Computed values

Task: estimate the PBEsol result for the tetragonal TiCo<sub>2</sub>Al(1 1 0) surface (P4/mmm, No. 123) (6.2 Å thin film).
Answer: mean NN distance 2.432 angstrom, film thickness t from the outermost nuclear positions 4.321 angstrom and shortest nearest-neighbor distance 2.353 angstrom

Task: estimate the PBE result for the monoclinic VMoPt<sub>4</sub>(1 0 0) surface (C2/m, No. 12) (8.4 Å thin film).
Answer: mean NN distance 2.696 angstrom, film thickness t from the outermost nuclear positions 6.808 angstrom and shortest nearest-neighbor distance 2.683 angstrom

Q: What does PBE give for a (11-20) film of CdS (about 8 Å thick, with Se for the outermost S)?
A: The mean NN distance is 2.554 angstrom, the thickness t measured between outermost atomic centres is 6.954 angstrom and the nearest-neighbour distance from a substitution site to the rest of the slab is 2.589 angstrom.

Task: estimate the PBEsol result for the (11-20) surface of TiMoN2 (P-6m2) (3.5 Å film).
Answer: mean NN distance 1.961 angstrom, film thickness t from the outermost nuclear positions 2.338 angstrom and shortest nearest-neighbor distance 1.925 angstrom

Task: estimate the PBEsol result for the monoclinic ordered Hf<sub>0.5</sub>Zr<sub>0.5</sub>O<sub>2</sub>(0 1 0) surface (Pc, No. 7) (15.7 Å thin film).
Answer: mean NN distance 2.023 angstrom, film thickness t from the outermost nuclear positions 15.24 angstrom and shortest nearest-neighbor distance 1.977 angstrom

Q: What does LDA give for the (110) surface of zinc-blende InP (F-43m) (10.3 Å film)?
A: The mean NN distance is 2.505 angstrom, the film thickness t from the outermost nuclear positions is 8.688 angstrom and the shortest nearest-neighbor distance is 2.486 angstrom.

Q: What does PBE give for the thortveitite-type Mg<sub>2</sub>As<sub>2</sub>O<sub>7</sub>(1 1 0) surface (5.2 Å thin film)?
A: The mean NN distance is 1.761 angstrom, the film thickness t from the outermost nuclear positions is 4.273 angstrom and the shortest nearest-neighbor distance is 1.686 angstrom.

Q: What does PBE give for the (110) surface of ZrTaC2 (P4/mmm) (9.2 Å film)?
A: The mean NN distance is 2.214 angstrom, the film thickness t from the outermost nuclear positions is 6.950 angstrom and the shortest nearest-neighbor distance is 2.075 angstrom.

Task: estimate the PBE+D3(BJ) result for a 2D sheet of ordered Sb₂S₀.₅Se₀.₅Te₂ (Pm, No. 6) (1 layer).
Answer: mean NN distance 2.894 angstrom, thickness t measured between outermost atomic centres 7.319 angstrom, a 4.137 angstrom and b-axis lattice constant 7.169 angstrom

Q: What does PBE give for a film with its surfaces parallel to the (001) planes of ScP (~11 Å thick, outermost Sc replaced by Ti)?
A: The mean NN distance is 2.498 angstrom, the thickness t measured between outermost atomic centres is 7.952 angstrom and the nearest-neighbour distance from a substitution site to the rest of the slab is 2.353 angstrom.

Task: estimate the PBE result for a film with its surfaces parallel to the (10-10) planes of Hf (~11 Å thick, outermost Hf replaced by Zr).
Answer: mean NN distance 3.114 angstrom, thickness t measured between outermost atomic centres 9.117 angstrom and nearest-neighbour distance from a substitution site to the rest of the slab 3.125 angstrom

Task: estimate the PBE result for the tetragonal Zr<sub>5</sub>CN<sub>4</sub>(1 1 0) surface (I4/mmm, No. 139) (6.9 Å thin film).
Answer: mean NN distance 2.241 angstrom, film thickness t from the outermost nuclear positions 4.789 angstrom and shortest nearest-neighbor distance 2.160 angstrom

Task: estimate the r²SCAN result for the (100) surface of YScN2 (P4/nmm) (8.4 Å film).
Answer: mean NN distance 2.196 angstrom, film thickness t from the outermost nuclear positions 6.638 angstrom and shortest nearest-neighbor distance 2.061 angstrom

Q: What does PBEsol give for the monoclinic ordered Ge<sub>0.5</sub>Si<sub>0.5</sub>O<sub>2</sub>(0 0 1) surface (C2, No. 5) (19.0 Å thin film)?
A: The mean NN distance is 1.666 angstrom, the film thickness t from the outermost nuclear positions is 19.28 angstrom and the shortest nearest-neighbor distance is 1.629 angstrom.

Q: What does PBE give for the orthorhombic Fe<sub>2</sub>PtNi(1 1 0) surface (Pmmm, No. 47) (6.4 Å thin film)?
A: The mean NN distance is 2.519 angstrom, the film thickness t from the outermost nuclear positions is 4.350 angstrom and the shortest nearest-neighbor distance is 2.479 angstrom.

Q: What does PBE+D3(BJ) give for a two-dimensional crystal of rhombohedral ordered GaTe<sub>0.5</sub>Se<sub>0.5</sub> (R3m, No. 160) (3-layer)?
A: The mean NN distance is 2.518 angstrom, the thickness t measured between outermost atomic centres is 21.19 angstrom and the mean layer spacing is 8.139 angstrom.

Task: estimate the PBE+D3(BJ) result for a two-dimensional crystal of orthorhombic Ti<sub>2</sub>N<sub>2</sub>ClBr (Pmm2, No. 25) (3-layer).
Answer: mean NN distance 2.173 angstrom, thickness t measured between outermost atomic centres 21.36 angstrom and mean layer spacing 8.010 angstrom

Task: estimate the r²SCAN result for the (11-20) surface of NbSiC2 (R3m) (4.8 Å film).
Answer: mean NN distance 1.887 angstrom, film thickness t from the outermost nuclear positions 3.334 angstrom and shortest nearest-neighbor distance 1.816 angstrom

Q: What does PBEsol give for a film with its surfaces parallel to the (001) planes of CoAl (thickness t ≈ 12 Å (ordered-cell indices), Ag substitution at the outermost Al sites)?
A: The mean NN distance is 2.444 angstrom, the thickness t measured between outermost atomic centres is 10.81 angstrom and the nearest-neighbour distance from a substitution site to the rest of the slab is 2.595 angstrom.

Task: estimate the PBEsol result for the rhombohedral Ga<sub>2</sub>Al<sub>3</sub>As<sub>4</sub>Sb(11-20) surface (R3m, No. 160) (8.2 Å thin film).
Answer: mean NN distance 2.461 angstrom, film thickness t from the outermost nuclear positions 7.273 angstrom and shortest nearest-neighbor distance 2.431 angstrom

Task: estimate the PBE result for the (10-10) surface of NiPt (R-3m) (5.5 Å film).
Answer: mean NN distance 2.535 angstrom, film thickness t from the outermost nuclear positions 4.638 angstrom and shortest nearest-neighbor distance 2.461 angstrom

Q: What does PBE give for the (11-20) surface of HfNb2VC4 (R3m) (4.7 Å film)?
A: The mean NN distance is 2.121 angstrom, the film thickness t from the outermost nuclear positions is 3.206 angstrom and the shortest nearest-neighbor distance is 1.998 angstrom.

Task: estimate the PBEsol result for the rhombohedral BeGePAs(11-20) surface (R3m, No. 160) (7.5 Å thin film).
Answer: mean NN distance 2.219 angstrom, film thickness t from the outermost nuclear positions 6.330 angstrom and shortest nearest-neighbor distance 2.156 angstrom

Task: estimate the LDA result for a film with its surfaces parallel to the (100) planes of TaW (~11 Å thick, outermost Ta replaced by Mo).
Answer: mean NN distance 2.659 angstrom, thickness t measured between outermost atomic centres 9.134 angstrom and nearest-neighbour distance from a substitution site to the rest of the slab 2.606 angstrom